Simulation summary

## Ca2AuBi (Fm-3m)
r2SCAN+rVV10 results
magnetic moment per atom: 0.00 μB per atom

## CsLa2I5 (I4/mcm)
r2SCAN+rVV10 results
magnetic moment per atom: 0.00 μB per atom